Computed values

We ran r2SCAN on orthorhombic Al3Sc2P3S3 (Pmm2) and found that its mean electron mass is 1.39 m_e.

When tetragonal IrCaNaH6 (P4/nmm) (+1.6% equibiaxial strain in (001)) is calculated with LDA, the mean electron mass is 0.53 m_e.

We ran PBEsol on Na2InBiCl6 (R3) and found that its mean electron mass is 1.25 m_e.

When monoclinic C4H5F2NO2 (P21/c) is calculated with r2SCAN, the mean electron mass is 2.71 m_e.

We ran PBEsol on LaBi4ScO9 (Cm) and found that its mean electron mass is 0.43 m_e.

When Sn2Nb2O7 (C2/m) is calculated with LDA, the mean electron mass is 0.87 m_e.

When rhombohedral Al6Si5 (R-3c) (lattice parameters set to Al6Ge5 values) is calculated with r2SCAN+D3(BJ), the mean electron mass is 0.27 m_e.

We ran rVV10 on triclinic AsSBr (P-1) (remark: doubtful: the cells may differ in a second way, such as a distortion that only some of them made, so their differences needn't come from the stated change) and found that its mean electron mass is 0.33 m_e.

When K2Pt4SeS5 (Cm) is calculated with PBEsol, the mean electron mass is 0.42 m_e.

We ran rVV10 on monoclinic C2MgN2Se2 (P21/c) and found that its mean electron mass is 1.23 m_e.

We ran r2SCAN+D3(BJ) on C2N4O4Se3 (C2/c) and found that its mean electron mass is 2.10 m_e.

When monoclinic VNbCaO6 (Cm) ([010]–[100] shear strain: +4.5%) is calculated with WC (remark: doubtful), the mean electron mass is 2.57 m_e.

When tetragonal CdLi2SiTe4 (I-42m) is calculated with PBEsol (remark: doubtful), the mean electron mass is 0.16 m_e.

We ran PBEsol on cubic LaBa2SbO6 (Fm-3m) (lattice parameters set to Ba2DySbO6 values) and found that its mean electron mass is 0.53 m_e.

When KMg4As3 (R-3m) is calculated with r2SCAN, the mean electron mass is 0.17 m_e.

We ran r2SCAN+D3(BJ) on trigonal SnAlO3 (P-31m) and found that its mean electron mass is 0.36 m_e.

When InGaAlTe3 (Cm) (+2.4% biaxial strain in the (001) plane, other dimensions held) is calculated with rev-vdW-DF2, the mean electron mass is 0.22 m_e.

We ran rVV10 on triclinic C14H14N4O4 (P-1) (remark: doubtful) and found that its mean electron mass is 3.76 m_e.

When tetragonal strontium stannate is calculated with PBEsol, the mean electron mass is 0.29 m_e.

We ran r2SCAN on Fr8ZrTiTe8 (Amm2) (remark: doubtful) and found that its mean electron mass is 2.91 m_e.

We ran rVV10 on tetragonal PbNa2SiSe4 (I-42m) and found that its mean electron mass is 0.46 m_e.

We ran r2SCAN on Mg4SSe2Te (C222) (-1.6% uniaxial strain along [001]) and found that its mean electron mass is 0.24 m_e.

We ran LDA on rhombohedral BiCsSSe (R3m) (-1.6% equibiaxial strain in (0001)) and found that its mean electron mass is 0.19 m_e.

When monoclinic InZnSiN3 (Cc) is calculated with PBEsol, the mean electron mass is 0.23 m_e.

We ran SCAN+rVV10 on PdTe2Br6 (P-1) and found that its mean electron mass is 0.80 m_e.

When Na2AuGaF6 (C2/m) (-1% biaxial strain in the (100) plane) is calculated with r2SCAN, the mean electron mass is 0.86 m_e.

When triclinic SeS (selenium monosulfide) (P1) ((001) plane strained biaxially by +3%, remaining dimensions unchanged) is calculated with GLLB-SC (remark: doubtful), the mean electron mass is 1.53 m_e.

We ran HSE06+D3 on CuNCO (P21/m) (+1.5% biaxial strain in the (001) plane) and found that its mean electron mass is 2.54 m_e.

When tetragonal W2CaSrO8 (I-4) is calculated with GAM, the mean electron mass is 2.78 m_e.

We ran SCAN on orthorhombic Cs2Te3 (Cmc21) (+2% uniaxial deformation along [100]) and found that its mean electron mass is 0.41 m_e.

We ran optB88-vdW on monoclinic C3H9ClGe (P21/m) (under 4 GPa) and found that its mean electron mass is 1.26 m_e.

When monoclinic C10H12N2 (P21/c) (under 1 GPa) is calculated with r2SCAN+rVV10, the mean electron mass is 1.26 m_e.